DFT results

Crystal & Case & Functional & Remark & Result \\
\hline
the reaction Al(EtCp)(CH3)2* → Al(CH3)2* + (EtCp)* on Al-terminated NiAl(100) & - & rev-vdW-DF2 & this method puts whole depositions too far uphill; an adsorbate's ring lies on the surface, and has nearly left its metal & reaction energy for separately adsorbed reactants and products -0.64 eV \\
clean GaP(110) surface & etch step (*F)(*PH)GaF2 → the surface without it + GaF3(g) (GaF3 leaving; once the site has reacted with 3 HF), in-plane supercell area: 1.25 nm2 & RPBE//r²SCAN+rVV10 & not checked against measurements; it's only for a move to another site & ΔE to the adsorbed final state, prior to desorption 0.04 eV \\
loss of one H atom from adsorbed CH$_3$C(CH)(O)O to the Ir(100) surface, leaving CH$_3$C(C)(O)O* and H* & - & optB88-vdW//rev-vdW-DF2 & not checked against measurements & reaction energy for separately adsorbed reactants and products 0.15 eV \\
hydroxylated α-Al$_2$O$_3$(1$\bar{1}$02) with 4.1 μ1-OH and 4.1 μ-OH per nm² & etch step *Al + *OH + HI(g) → *Al-I + H2O(g) (HI turning OH into H2O), lateral cell size: 1.22 nm² & HSE06-D3(BJ)//r²SCAN+rVV10 & not checked against measurements & E(separated products) − E(separated reactants) -0.25 eV; overall reaction energy at the best site identified (reactants and products both separated) -0.55 eV; reaction energy from separated reactants to adsorbed products -1.68 eV \\
splitting of surface-bound HI into hydrogen and iodine adatoms on the (111) face of rhodium already carrying 9.9 CO per square nanometer & periodic surface cell of 1.01 square nanometres & optB88-vdW//rev-vdW-DF2 & not checked against measurements; the layer rearranges into a higher form than its reference, and a lower one may exist & reaction energy for separately adsorbed reactants and products -1.14 eV \\
reaction Mo(N(CH3)2)* → Mo* + N(CH3)2* on Mo/Si-terminated tetragonal MoSi2(110) & - & RPBE//rev-vdW-DF2 & this method puts whole depositions too far uphill & reaction energy for separately adsorbed reactants and products 0.91 eV \\
α-cristobalite SiO$_2$(101) slab terminated by 4.9 single Si–OH groups per nm² of surface & etch step (*O)3SiF + SF4(g) → (*O)2SiF2 + *OSF3 (SF4 breaking the Si-O back bond), lateral cell size: 1.63 nm² & r²SCAN+rVV10 & not checked against measurements & ΔE$_{rxn}$ (separated reactants → product, best site found) 0.03 eV \\
dissociation of adsorbed BH$_3$ into adsorbed BH$_2$ and H on N(CH$_3$)$_2$-precovered Mo(321) (3.6 N(CH$_3$)$_2$ per nm²) & periodic surface cell of 1.11 square nanometres & r²SCAN+rVV10//rev-vdW-DF2 & not checked against measurements; the layer rearranges into a higher form than its reference, and a lower one may exist & reaction energy for separately adsorbed reactants and products -0.68 eV \\
reaction Al(C2H5)(acac)* → Al(acac)* + C2H5* on Al-terminated Ni2Al3(10-11) & acac: acetylacetonate & rev-vdW-DF2 & this method puts whole depositions too far uphill & reaction energy for separately adsorbed reactants and products 0.28 eV \\
amorphous-phase GeSe & reaction Ge-Ge + H2 → Ge-H + H-Ge of one molecule with one Ge-Ge bond, for a typical Ge–Ge bond of 2.72 Å, with 2 Se and 1 Ge neighbors on the attacked atom and 2 Se and 2 Ge on the leaving atom, whose other bonds make angles of 114°, 115° and 127° with this bond & PBE0-D3(BJ) on r²SCAN+rVV10 geometries & the same calculation in r2SCAN+rVV10 missed its lab check on reaction energies; a learned potential made the glass & reaction energy ΔE referenced to the isolated molecule and the bare glass, negative if favorable 0.54 eV \\
the reaction Al(CH3CH(CH2)CH3)2(Me-amd)* → Al(CH3CH(CH2)CH3)(Me-amd)* + CH3CH(CH2)CH3* on Al/Cu-terminated η2-CuAl(001) (axes b < c < a) & Me-amd: N,N'-dimethylacetamidinate & optB88-vdW//rev-vdW-DF2 & this method puts whole depositions too far uphill & reaction energy for separately adsorbed reactants and products -0.98 eV \\
LaF3(0001) & ligand transfer F* + SiHCl3 → Cl* + SiHFCl2, which hands Cl to a top La atom (originally bonded to 9 F), 1.33 nm² cell & HSE06-D3(BJ)//r²SCAN+rVV10 & not checked against measurements; other bonds change too & ΔE (most strongly bound state found → separated products) 0.78 eV \\